DFT results

| Crystal | Symmetry | Case | Functional | Remark | Result |
|---|---|---|---|---|---|
| In3GaNAs3 | Cm | (010) surface, 4.0 Å film | HSE06 | doubtful: it includes the strain energy of another functional's geometry | surface formation energy 0.33 J/m² |
| Rh6BSn4 | P63/mmc | Ga substituting for B, 1 in 4 | MS-B86bl | - | density of states within about 0.4 eV of the Fermi energy 0.303 states/eV per atom |